First-principles data

r2SCAN+rVV10 run on bare monoclinic HfO2(001), surface Hf atom (bonded to 5 O, and to C of the adsorbate; 0.8 Å below the adsorbate-free surface's top heavy atom) beside intact adsorbed AlMe3, coverage 0.95 per nm² (remark: the surface is metastable, as it has a lower form; at best metastable, as a reacted form is lower) finished: shortest Hf–O bond length = 1.99 Å, longest Hf-O bond distance = 2.43 Å, hafnium–carbon bond distance to the adsorbate = 2.43 Å